PBEsol gives 2H-gallium monophosphide (-2.4% uniaxial strain along [0001], other dimensions held) a mean distance to the nearest neighbour of 2.327 Å, a shortest distance from P to its first shell of neighbours of 2.327 Å and a longest distance from P to its first shell of neighbours of 2.337 Å.
PBE predicts that AsBiMnTi [P3m1] (on the lattice of MnTiAsSb) has a mean distance to the nearest neighbour of 2.581 Å and a mean distance from the Bi site to its 6 nearest neighbours of 2.787 Å.
r²SCAN gives indium orthophosphate [P3121] (+4.5% shear strain between [1-100] and [11-20]) a mean distance to the nearest neighbour of 1.619 Å, a shortest distance from In to its first shell of neighbours of 2.029 Å and a longest distance from In to its first shell of neighbours of 2.065 Å.
PBE predicts that O4VW [I-4m2] (on the lattice of TiVO4) has a mean distance to the nearest neighbour of 1.923 Å and a mean distance from the W site to its 6 nearest neighbours of 1.925 Å.